1. FeCoPtPd (Pmmm, No. 47), at the lattice parameters of FeCoPtNi: GGA-PBEsol mean distance to the nearest neighbour 2.543 Å, mean distance from the Pd site to its 12 nearest neighbours 2.564 Å